H3PO4 attack on an Y(OH)F(H2O)-OY(OH)2(H2O) cluster representing Y2O3 with Y–O bond rupture in aqueous medium, 3 additional explicit water molecules, 1 M etchant, pathway in which the metal first binds the incoming group
functional: ωB97M-V/SMD//B3LYP-D4
remark: this method missed its lab check; in ωB97M-V/SMD it lies below a neighboring minimum, so is no barrier from that side; includes the metal's uptake of water; the metal may hold too few waters; forms with a further bridge, which can be much lower, were left out
Gibbs energy of the third transition state relative to the separated reactants (H transfer, 25 °C): -153.4 kJ/mol

La2Sn5 in Cmmm, r2SCAN structure, axes a < c < b
functional: PBEsol + Boltzmann transport with a constant mean free path
remark: not checked against measurements
transverse orbital magnetoresistance Δρ/ρ (averaged over three axes, with field times mean free path at 100 T nm): 12 %
transverse orbital magnetoresistance Δρ/ρ (averaged over three axes, with field times mean free path at 1000 T nm): 190 %
longitudinal orbital magnetoresistance Δρ/ρ (averaged over three axes, with field times mean free path at 100 T nm): 5.7 %
longitudinal orbital magnetoresistance Δρ/ρ (averaged over three axes, with field times mean free path at 1000 T nm): 51 %

an isolated pair of neutral Sc and Rh atoms, lowest electronic state found, head-on collision, by centre-of-mass energy
functional: scalar-relativistic r2SCAN
remark: not checked against measurements
distance of closest approach (at 1 eV): 1.520 Å
distance of closest approach (at 3 eV): 1.477 Å
distance of closest approach (at 10 eV): 1.376 Å
distance of closest approach (at 30 eV): 1.223 Å
distance of closest approach (at 100 eV): 1.005 Å
distance of closest approach (at 300 eV): 0.800 Å

amorphous SiO2 surface with an OH density of 4.1 nm⁻², reaction O-H* + Hf(MeCp)2Me2 → O-Hf(MeCp)2Me* + CH4 (Hf(MeCp)2Me2 = dimethylbis(methylcyclopentadienyl)hafnium) at a full inhibitor layer of acetic acid (bound by AcOH + OH* → C2H3O2* + H2O; 3.4 per nm²), less one molecule per cell,, 1.45 nm² supercell
functional: rev-vdW-DF2//r2SCAN+rVV10
remark: not checked against measurements; one patch of a glass that a learned potential made; the slab has a lower form
reaction energy (from the separated reactants to the adsorbed products): -2.22 eV

perovskite SrTiO3 with 3 Sr replaced by Ba in a supercell of 4 formula units, lowest arrangement found, (001) film at +1% biaxial strain, space group Pmm2, pseudocubic axes a ≤ b
functional: LDA
remark: not checked against measurements; for one orientation of the dopants
lattice constant a: 3.964 Å
lattice constant b: 3.964 Å
lattice constant c: 3.889 Å
volume per formula unit: 61.10 Å³
mean bond angle at the anions that join octahedra: 173.7 degrees

3-atom Ag cluster on Ru(0001), with a full layer of H in fcc hollows, lowest-energy isomer identified, without surface reaction
functional: RPBE
remark: the same calculation in r2SCAN+rVV10 missed its lab check
binding energy per atom against isolated adatoms (positive if bound): 0.30 eV
energy to detach one atom as an isolated adatom: 0.77 eV
energy per atom relative to the bulk metal: 0.60 eV
binding energy per atom against free atoms (positive if bound): 1.41 eV

gas-phase reaction Al(CH3CH(CH2)CH3)2(CH3O) → Al(CH3CH(CH2)CH3)(CH3O) + CH3CH(CH2)CH3
functional: a collision-limit estimate on ωB97M(2)//PBE0-D3(BJ) with Lindemann falloff
remark: not checked against measurements
log10 of an upper bound on the rate constant in s⁻¹ (300 °C, in 100 Pa of N2): -9.8

cubic In2O3 (Ia-3) doped with 1.9×10²¹ cm⁻³ Si (6.25% of the In sites), periodic supercell, dopant charge state q = 0, site next to 6 O, undoped r2SCAN cell parameters, site point group -3, SOC not included
functional: HSE06 on r2SCAN geometries
remark: not checked against measurements; another form is close in energy, and other methods may prefer it
number of free electrons per dopant: 1

clean (11-20) face of GaN, reaction NH3(g) → NH2* + H* (dissociative adsorption; NH2 goes to the Ga atom and H to the N atom) at two bonded surface atoms (bare Ga and bare N), 1.14 nm² surface cell
functional: ωB97M-V//r2SCAN+rVV10
remark: not checked against measurements
adsorption energy before reaction (negative if bound): -1.73 eV
reaction energy (from the separated reactants to the product): -1.41 eV

Pt2CuAl in P4/mmm, r2SCAN-optimized geometry
functional: r2SCAN + Boltzmann transport with a constant relaxation time
remark: this method missed its lab check on Hall coefficients for a constant mean free path
ordinary weak-field Hall coefficient at 295 K (negative if electron-like) (field along a): 3.30 ×10⁻¹⁰ m³/C
ordinary weak-field Hall coefficient at 295 K (negative if electron-like) (field along c): 9.32 ×10⁻¹⁰ m³/C
ordinary weak-field Hall coefficient at 295 K (negative if electron-like) (averaged over directions): 5.31 ×10⁻¹⁰ m³/C

anosovite-type tritantalum pentanitride, Nb(Ta), site 8f (6 × N, mean bond length 2.09 Å)
functional: DD-RSH-CAM
remark: a lower state may be missing
only stable charge: 0.00 e

adsorbate-free Ir (111) facet, S atom (in F3S; bonded to 3 F, and to Ir of the surface) of reacted SF6 (split into F3S (on Ir) and 3 × F (on Ir)), areal coverage of 0.98 per square nanometer
functional: RPBE ΔSCF on r2SCAN+rVV10 geometries
remark: not checked against measurements; other products may be lower
core-level S 2p3/2 binding-energy shift (relative to S bonded to 6 F in gaseous SF6, after adding the adsorbate-free surface's work function): -6.35 eV

splitting of adsorbed cyclo[CH(SiI3)CHCHCHCH] into surface-bound Cp and SiI3 fragments on the IrSi(011) slab terminated by silicon (cell edges b < a < c)
functional: RPBE//rev-vdW-DF2
remark: not checked against measurements
reaction energy (each species adsorbed separately): -0.58 eV

Ne + Cr system (two neutral atoms in free space), lowest electronic state found, relative to the separated-atom limit
functional: scalar-relativistic PBE0
remark: not checked against measurements
interaction energy (0.4 Å apart): 1013.1 eV
interaction energy (0.45 Å apart): 712.6 eV
interaction energy (0.5 Å apart): 509.7 eV
interaction energy (0.6 Å apart): 277.5 eV
interaction energy (0.7 Å apart): 164.9 eV
interaction energy (0.8 Å apart): 105.9 eV

bare (110) face of molybdenum, tricarbonyl(cycloheptatriene)molybdenum adsorbed on a full inhibitor layer of aniline (bound by aniline → C6H6N* + ½ H2; 2.6 per nm²), less one molecule per cell,, 1.54 nm² supercell
functional: transition-state theory on rev-vdW-DF2//r2SCAN+rVV10
remark: not checked against measurements; the adsorbed molecule has taken so much charge that it has all but reacted; with estimated vibrations
Arrhenius activation energy of molecular desorption (250 °C): 4.80 eV
log10 of the rate constant of molecular desorption in s⁻¹ (150 °C): -35.9
log10 of the rate constant of molecular desorption in s⁻¹ (250 °C): -24.9
log10 of the rate constant of molecular desorption in s⁻¹ (350 °C): -17.5

gas-phase dissociative ionization e⁻ + ZrCl3(OPh) → ZrCl3⁺ + OPh + 2 e⁻
functional: PBE0-D3(BJ)//ωB97X-D3(BJ)
remark: not checked against measurements
thermochemical threshold energy at 0 K: 11.93 eV